N replacing O, plus added F, near the interface of an amorphous Al2O3 layer on amorphous InGaZnO4, 0.2 Å into the amorphous InGaZnO4 from interface 1
functional: HSE06
remark: one site in one model; includes a wider rearrangement of the stack; its depth differs with its charge; not checked against measurements
E_b (positive if bound) vs. interstitial F 6.3 Å into amorphous InGaZnO4, E_F at the valence band maximum of amorphous InGaZnO4: 1.59 eV
E_b(F) referenced to F interstitial 6.3 Å inside a-InGaZnO4, bound > 0, E_F = midgap of a-InGaZnO4: 2.90 eV
binding energy of F relative to interstitial F at 6.3 Å into the amorphous InGaZnO4, positive for bound, E_F at the a-InGaZnO4 CBM: -0.86 eV